DFT results

rhombohedral AlF$_{3}$, B-on-Al substitution ($\mathrm{B_{Al}}$)
functional: DD-RSH-CAM
distance from the B atom to its nearest neighbour, F (charge -1): 1.43 Å
displacement of the B atom from the lattice site (charge -1): 0.62 Å
distance from the B atom to its nearest neighbour, F (charge -2): 2.04 Å
displacement of the B atom from the lattice site (charge -2): 0.03 Å